Computed values

Within an independent-particle absorption spectrum (r2SCAN, shifted to HSE06's gap), rhombohedral CsSbF₆ [#148] (gap: HSE06, wavelength: 589, thickness: 500) is found to have a calculated optical absorption edge minus bandgap of 0.35 eV and a difference in optical absorption threshold between polarizations of 0.26 eV. tetragonal Tc₂TiZr₂ [#139] was studied in anisotropic Eliashberg theory in PBEsol, where its anisotropic Eliashberg Tc equals 11.0 K. Na2Nb4O11 [R3c] was studied in r2SCAN meta-GGA, where its net spin moment equals 0.0 Bohr magnetons per atom. Within r2SCAN+rVV10, orthorhombic Al₅NaGe [#63] is found to have a calculated VBM–CBM gap of 0.0 eV. Within an independent-particle absorption spectrum (r2SCAN, shifted to HSE06's gap), tetragonal As₈O₄ [#121] is found to have a Δn(589 nm) of 0.005, a 589 nm refractive index of 3.02 and a calculated optical absorption edge minus bandgap of 0.27 eV. monoclinic LiSiHF₆ [#15] was studied in r2SCAN+rVV10, where its cell volume per atom equals 12 Å³/atom. Within r2SCAN+rVV10, orthorhombic KGeBrCl₂ [#62] is found to have a cell volume per atom of 29 Å³/atom. triclinic In₂CuTe₃Br [#1] was studied in r2SCAN+rVV10, where its calculated VBM–CBM gap equals 1.1 eV. orthorhombic CoMo₂B₄ [#71] was studied in r2SCAN meta-GGA, where its cell volume per atom equals 9 Å³/atom. β-PbO (gap: HSE06, wavelength: 589, thickness: 500) was studied in r2SCAN+rVV10 with independent particles and HSE06's gap, at 589 nm, where its sub-direct-gap refractive index n(589 nm) equals 2.62 and its birefringence at 589 nm (if below the direct band gap) equals 0.123. Within r2SCAN, for the best-conducting or the mean polarisation, tetragonal Bi₂AgLa [#129] (wavelength: 633, thickness: 10) is found to have a first plasmon energy Ep (best-conducting or mean polarisation) of 12.07 eV. Within r2SCAN meta-GGA, hexagonal SnZr₂B₂ [#187] is found to have a transport spin polarisation Pt (negative for minority spin) of 0.0 %. Within r2SCAN meta-GGA, orthorhombic ZrCuTlSe₃ [#63] (remark: without LO-TO splitting) is found to have a highest-frequency Γ mode without LO–TO splitting of 226 cm-1. trigonal Cu₅LiBr₆ [#156] was studied in optB86b-vdW, where its density equals 4.99 g/cm³ and its energy relative to competing phases equals 57 meV per atom. Within DFT (PBEsol), cubic ZnLiSi [#216] is found to have a heat of formation of 0.0 eV/atom. Within r2SCAN meta-GGA, tetragonal AlLa₂O₃N [#107] is found to have a static k value of 32. B2 TlMg [#221] was studied in r2SCAN meta-GGA, where its net spin moment equals 0.0 Bohr magnetons per atom. Within DFT (PBEsol), tetragonal TaSiAs [#129] is found to have a ratio of the resistivity along the least conductive direction to that along the most conductive of 1.16, an intrinsic (phonon-limited) resistivity along the easy transport direction at 300 K of 34.32 μΩ cm, a line resistivity at 8 nm linewidth and 300 K (square cross-section) of 54.3 μΩ cm, a Drude scattering time τ at 300 K of 17.6 fs, a plasma frequency (PBEsol) of 2.71 eV and a phonon contribution to the electrical resistivity at 77 K (Ziman formula) of 5.21 μΩ cm. Within isotropic Eliashberg theory in PBEsol, tetragonal Be₂ThSi₂ [#139] is found to have a superconducting transition temperature from isotropic Eliashberg theory of 2.5 K. SrIr2S4 [C2/m] was studied in r2SCAN meta-GGA, where its net spin moment equals 0.0 Bohr magnetons per atom. Within optB86b-vdW, gray antimony (Sb) is found to have a density of 6.52 g/cm³, an energy relative to competing phases of 0 meV per atom and an electronic DOS g(EF) of 0.06 per eV per atom. In experiments on it, the density is 6.68 g/cm³ (α). Within r2SCAN meta-GGA, cubic PbPd₆MgB [#216] is found to have a cell volume per atom of 15 Å³/atom. Within r2SCAN+U, LiTiO2 [Fddd] is found to have a heat of formation of -2.9 eV/atom. orthorhombic AlAuTe₂ [#72] (temperature: 300, carriers: electrons, doping: 19) was studied in phonons at Γ and the response to a field (r2SCAN+D4), where its static permittivity entered in the AMSET transport calculation equals 9.3 and its effective polar phonon frequency in energy units equals 36 meV.